Simulation summary

Within r2SCAN+rVV10, Mg 6-mer on clean Ge(100) reconstructed p(2×2) with buckled dimers (lowest-energy isomer identified, without surface reaction) (remark: this method missed its lab check; an atom lies within the surface; may include a change of the surface itself; a larger cell may hold a lower, longer shape; rests on an intact structure that is metastable against reacting with the surface; the flat form isn't level) is found to have an energy to detach one atom as an isolated adatom of -0.09 eV. Al_n (n = 6) on bare rutile-phase TiO2(110) (lowest-energy isomer identified, without surface reaction) was studied in PBEsol (remark: the same calculation in r2SCAN+rVV10 missed its lab check; an atom lies within the surface; a much lower form counts as reacted only by a slightly stretched bond; includes the cost of raising sunken adatoms to the surface; includes a change of depth between the clusters; the intact adatom is only metastable; rests on an intact structure that is metastable against reacting with the surface; the program warned about an electronic state; depends on the slab's thickness), where its energy to detach one atom as an isolated adatom equals -4.73 eV.